{"formula": "the reaction N2* → 2 N* on Ir(111) precovered with 7.8 NH per nm²", "case": "1.03 nm² cell", "xc": "rev-vdW-DF2", "remark": "the layer rearranges into a higher form than its reference, and a lower one may exist", "d(N–N) at the saddle point for the bond being cleaved [Å]": 1.89, "transition-state imaginary-mode wavenumber with immobile slab atoms, sign dropped [cm^-1]": 565, "Bader charge on the adsorbate in the transition state (net) [e]": -1.17, "ZPE correction to the forward barrier [eV]": -0.08}
{"formula": "free pair of neutral boron and gallium atoms", "case": "lowest state found, V(r)/(Z_1Z_2e²/4πε_0r)", "xc": "scalar-relativistic r²SCAN", "remark": "not checked against measurements", "screening function φ(0.35 Å)": 0.139, "screening function φ(0.4 Å)": 0.115, "screening function φ(0.45 Å)": 0.0946, "screening function φ(0.5 Å)": 0.0770, "screening function φ(0.6 Å)": 0.0505, "screening function φ(0.7 Å)": 0.0342}
{"formula": "zinc blende boron nitride", "case": "magnesium on the boron site, growth conditions chosen to minimise the dopant's formation energy, chemical potentials of -0.85 eV (Mg) and -1.6 eV (B) referenced to the elements", "xc": "r²SCAN with HSE06 band edges + a polaron self-interaction correction", "remark": "not converged with the cell's size; not checked against measurements", "defect formation energy of the 0 charge state for EF at the valence band edge [eV]": 6.07}
{"formula": "Al solute atom in the Σ7 (321)/[1̄11] symmetric tilt GB in face-centred cubic Cu", "case": "areal solute density 1/0.96 nm⁻²", "xc": "PBEsol", "remark": "only its sign in r2SCAN was checked against measurements", "Rice-Wang change in work of separation per solute atom, solute at its most stable site on either fracture surface (negative if embrittling) [eV]": 0.03}
{"formula": "rock salt lanthanum monosulfide", "case": "geometry optimized at the r²SCAN level", "xc": "PBEsol + Boltzmann transport with a constant mean free path", "remark": "not checked against measurements; without dispersion, so weakly bound layers or chains may lie too far apart", "relative resistivity change in a transverse magnetic field (orbital effect, averaged over three axes, B times mean free path of 100 T nm) [%]": 0.12, "relative resistivity change in a transverse magnetic field (orbital effect, averaged over three axes, B times mean free path of 1000 T nm) [%]": 3.8, "longitudinal orbital magnetoresistance Δρ/ρ at Bℓ = 100 T nm, averaged over three axes [%]": 0.093, "longitudinal orbital magnetoresistance Δρ/ρ at Bℓ = 1000 T nm, averaged over three axes [%]": 1.5}
{"formula": "amorphous SiO2 on amorphous InGaZnO4", "case": "Zn atom (bonded to 4 O at 1.93 to 2.13 Å; 4.1 Å from the defect's centre; 3.2 Å into the amorphous InGaZnO4 from the interface) at a Ga vacancy with added H (charge 0; 2.8 Å into the amorphous InGaZnO4 from the interface) in a stack", "xc": "HSE06", "remark": "one small model of the interface; includes a wider rearrangement of the stack", "IAO partial charge on Zn in the ground state [e]": 1.53}
{"formula": "a-InGaZnO (In:Ga:Zn = 1:1:4)", "case": "O atom (neighbours Ga at 1.90 Å (which has 5 O), In at 2.10 Å (6 O), Zn at 2.11 Å (4 O), Zn at 2.20 Å (4 O); 2.79 Å from the defect) at an O vacancy (charge 0; the missing O was bonded to 1 Ga and 3 Zn; nearest metals Zn at 1.5 Å, Ga at 1.6 Å, Zn at 2.2 Å, Zn at 2.6 Å and Zn at 2.8 Å)", "xc": "HSE06 ΔSCF on r²SCAN geometries", "remark": "not checked against measurements; a learned potential made the glass; includes a lasting rearrangement of the glass", "O 1s core-level shift (CLS) from the mean O binding energy in the pristine film [eV]": -0.14}
{"formula": "model SiOCH: methylated a-SiO₂, 2.8 Si-CH₃ nm⁻², 1.4 OH nm⁻²", "case": "reaction Ru(chd)(CO)3 → Ru(chd)(CO)2* + CO (Ru(chd)(CO)3 = tricarbonyl(1,3-cyclohexadiene)ruthenium), lateral cell area 1.45 nm², under 10 Pa of gas", "xc": "transition-state theory on HSE06-D3(BJ)//r²SCAN+rVV10", "remark": "r2SCAN+rVV10 missed its lab check on sticking probabilities; one patch of a glass that a learned potential made; the slab may have a lower form; with estimated vibrations", "Arrhenius activation energy of the reaction from the adsorbed state at 250 °C [eV]": 1.64, "decadic logarithm of the rate coefficient in s⁻¹ for reaction out of the adsorbed state at 250 °C": -2.8, "log10 of the backward rate constant (s⁻¹) at 250 °C": 9.0, "log10 of the reaction probability per impingement at T = 250 °C": -15.1}
{"formula": "the gas-phase dissociative electron attachment e⁻ + GaH3(py) → GaH2(py)⁻ + H", "case": "py: pyridine", "xc": "ωB97M-V//ωB97X-D3(BJ)", "remark": "not checked against measurements; a ground state's spin is unsure; spin-contaminated", "0 K thermochemical threshold energy [eV]": 2.83}
{"formula": "Ga,Ta-codoped polar orthorhombic HfO₂ (Pca2₁) with 12.5% Ga and 12.5% Ta on the cation sites", "case": "unstressed, a single quasi-random Hf₂₄Ga₄Ta₄O₆₄ supercell, uniform P reversal in which polar and spacer layers trade places", "xc": "HSE06 on r²SCAN+rVV10 geometries", "computed band gap (at the transition state) [eV]": 5.49}
{"formula": "amorphous InGaZnO4", "case": "Zn atom (bonded to 3 O; to 4 O without the defect; 2.71 Å from the defect) at interstitial H (charge -1; as a hydroxyl; nearest metals Ga at 2.5 Å, Ga at 2.7 Å, In at 2.7 Å, Zn at 2.7 Å and Ga at 2.8 Å)", "xc": "LAK on r²SCAN geometries", "remark": "such values missed their lab check; a learned potential made the glass; it may ionize in a larger cell; metals trap two of the electrons, and in HSE06 such forms are almost never as stable as charge +1; includes a lasting rearrangement of the glass", "⁶⁷Zn NMR quadrupolar coupling parameter C_Q [MHz]": 52.8}
{"formula": "the gas-phase dissociation WO(OH)⁺ → W(OH)⁺ + O", "xc": "ωB97M-V//ωB97X-D3(BJ)", "remark": "not checked against measurements", "dissociation energy D_0 [eV]": 6.84}